amorphous InGaZnO4, Ga atom (bonded to 5 O; 3.85 Å from the defect) at an O vacancy holding two H (charge +2; as one H on metal and a hydroxyl; the missing O was bonded to 2 In, 1 Ga and 1 Zn; nearest metals Ga at 2.0 Å, In at 2.2 Å, Zn at 2.5 Å, In at 2.5 Å and Zn at 3.2 Å) by r²SCAN (remark: not checked against measurements; a learned potential made the glass; without the cell's charged background, about 0.2 eV higher per unit of positive charge; with the core hole its sign may differ) → Ga 1s XPS binding energy shift (initial-state approximation) referenced to the mean of all Ga sites in the defect-free film 0.05 eV, Ga 1s binding energy shift without final-state effects, relative to the same atom in the absence of the defect 0.02 eV